Computed values

r2SCAN ΔSCF on r2SCAN+rVV10 geometries gives a surface Ti atom (bonded to 8 Si, and to N of the adsorbate; 0.1 Å above the adsorbate-free surface's top heavy atom; one of 2 alike) beside reacted SiH2(NHtBu)2 (split into C8H21N2Si (on Si and Ti) and H (on Si)) on clean (001)-oriented C54 TiSi2 surface (surface coverage 0.64 nm⁻²) (remark: its lab check passed, but had no case like this; the thin slab distorts; the surface is metastable, as it has a lower form; other products may be lower) a core-level Ti 2p3/2 binding-energy shift (relative to the substrate's own line) of 0.73 eV, an initial-state part of the Ti 2p3/2 shift (relative to the substrate's own line) of 1.14 eV and a final-state (screening) part of the Ti 2p3/2 shift (relative to the substrate's own line) of -0.41 eV. PBEsol ΔSCF on r2SCAN+rVV10 geometries gives a surface Ti atom (bonded to 3 O, and to 3 F and Mo of the adsorbate; 1.0 Å above the adsorbate-free surface's top heavy atom) beside intact adsorbed MoF6 on (111) face of TiN with a full O adlayer, one-third H-capped, occupying the positions of the missing next N layer (surface coverage 1.08 nm⁻²) (remark: its lab check passed, but had no case like this; an idealized termination; may be in another magnetic state; a bond of the surface opens) a core-level Ti 2p3/2 binding-energy shift (relative to the substrate's own line) of 0.37 eV. r2SCAN ΔSCF on r2SCAN+rVV10 geometries predicts that a surface Ti atom (bonded to 5 O, and to O of the adsorbate; 0.7 Å below the adsorbate-free surface's top heavy atom) beside the adsorbed product of the step MoO2Cl2 → MoO2Cl* + Cl* on clean (101) face of TiO2 in the anatase structure (surface coverage 0.86 nm⁻²) (remark: its lab check passed, but had no case like this; the product may have lower forms; less sure for a transition metal in a compound) has a core-level Ti 2p3/2 binding-energy shift (relative to the substrate's own line) of -0.03 eV, an initial-state part of the Ti 2p3/2 shift (relative to the substrate's own line) of -0.17 eV and a final-state (screening) part of the Ti 2p3/2 shift (relative to the substrate's own line) of 0.14 eV. RPBE ΔSCF on r2SCAN+rVV10 geometries gives a Ti atom (bonded to 4 N, and to O of the surface) of intact adsorbed Ti(NMe2)4 on Ru(0001)-(2×2) with 0.25 ML of O in hcp sites (surface coverage 0.99 nm⁻²) (remark: not checked against measurements; less sure for a transition metal in a compound) a core-level Ti 2p3/2 binding-energy shift (relative to Ti bonded to 4 N in gaseous Ti(NMe2)4, after adding the adsorbate-free surface's work function) of -0.02 eV. r2SCAN ΔSCF on r2SCAN+rVV10 geometries gives a Ti atom (bonded to 4 N, and to Mo of the surface) of intact adsorbed Ti(NMe2)4 on bare Mo(110) slab (surface coverage 0.89 nm⁻²) (remark: not checked against measurements; less sure for a transition metal in a compound) a core-level Ti 2p3/2 binding-energy shift (relative to Ti bonded to 4 N in gaseous Ti(NMe2)4, after adding the adsorbate-free surface's work function) of -1.15 eV, an initial-state part of the Ti 2p3/2 shift (relative to Ti bonded to 4 N in gaseous Ti(NMe2)4, after adding the adsorbate-free surface's work function) of 1.85 eV and a final-state (screening) part of the Ti 2p3/2 shift (relative to Ti bonded to 4 N in gaseous Ti(NMe2)4, after adding the adsorbate-free surface's work function) of -3.00 eV.